DFT results

DD-r²SCAN gives the Nb$_{Hf}$–V$_{O}$ complex in monoclinic HfO$_{2}$ (O site with Hf coordination number 4 and average bond distance 2.20 Å, supercell moment 0 μB for charge +1, 1 μB for charge 0) (remark: such barriers missed their lab check, and real ones can be far lower) a classical electron capture barrier at charge +1 from the configuration coordinate diagram of 0.67 eV and a Marcus electron-capture barrier, q = +1 of 0.61 eV.